| Compound | Space group | Functional | Result |
|---|---|---|---|
| triclinic ZnRb4Si2O7 | P-1, triclinic | DFT-r2SCAN | heat of formation -2.33 eV per atom |
| tetragonal Ti2Sc2O5Se2 | I4/mmm, tetragonal | DFT-r2SCAN | heat of formation -2.95 eV per atom |
| tetragonal CdK3H5 | I4/mcm, tetragonal | DFT-HSE06 | calculated minimum direct band gap 4.61 eV; calculated Eg^SOC 4.57 eV |
| LaNb2N4 | Cmcm | DFT-r2SCAN | average Bader volume per La atom 16.8 Å^3; average Bader volume per Nb atom 10.3 Å^3; average Bader volume per N atom 12.5 Å^3 |